{"formula": "ZrSiO4", "sg": "I41/amd", "case": "P on Si's site next to Y on Zr's site, charge +1, spin 1/2, about Cs symmetry, nucleus: O with 1 Si at 1.59 Å, 1 Zr at 2.14 Å and 1 Y at 2.35 Å, 2.52 Å from the atom with the most spin", "xc": "HSE06", "isotropic ¹⁷O HFCC [MHz]": -1.12, "electron–nuclear dipolar coupling constant T for ¹⁷O (A∥ = A_iso + 2T) [MHz]": -5.08, "¹⁷O quadrupolar coupling constant CQ [MHz]": -2.96, "nuclear quadrupole coupling asymmetry η": 0.02, "spin-up minus spin-down electron count in the atom's Voronoi cell [electrons]": 0.029, "spin-up minus spin-down p occupation in the atom's PAW sphere [electrons]": 0.026}
{"formula": "W/o-Hf0.5Zr0.5O2/W stack in short circuit ((001)-oriented Pca2_1 film, (110)-oriented metal)", "case": "8 cation planes thick, ordered alloy, bcc W strained to fit the film, abrupt single-domain model, polarization counted from cubic fluorite, with Mo in place of the metal of the electrode's first plane at its top interface, polarized toward the top interface, planes counted from the interface that the polarization points away from", "xc": "r2SCAN+rVV10", "remark": "not checked against measurements", "mean cation Bader charge q_Bader in cation plane 1 [e]": 2.44, "mean cation Bader charge q_Bader in cation plane 2 [e]": 2.67, "mean cation Bader charge q_Bader in cation plane 3 [e]": 2.67, "mean cation Bader charge q_Bader in cation plane 4 [e]": 2.67, "mean cation Bader charge q_Bader in cation plane 5 [e]": 2.67, "mean cation Bader charge q_Bader in cation plane 6 [e]": 2.67}
{"formula": "reaction Ni(iPr-amd)2* → Ni(iPr-amd)* + iPr-amd* on Ni/Si-terminated NiSi(010) (axes b < a < c)", "case": "iPr-amd: N,N'-diisopropylacetamidinate", "xc": "optB88-vdW//rev-vdW-DF2", "remark": "this method puts whole depositions too far uphill; the surface itself rearranges", "energy change of the surface reaction, each species adsorbed on its own [eV]": -2.57}
{"formula": "InGaZnO4 with an amorphous structure", "case": "O atom (bonded to 1 In, 1 Ga and 1 Zn; 3.17 Å from the defect) at interstitial H (charge +1; as a hydroxyl; nearest metals Ga at 2.6 Å, In at 2.7 Å, In at 2.7 Å, Ga at 3.0 Å and Zn at 3.4 Å)", "xc": "HSE06 on r2SCAN geometries", "remark": "such values missed their lab check; a learned potential made the glass; includes a lasting rearrangement of the glass", "C_Q(¹⁷O) [MHz]": 4.20}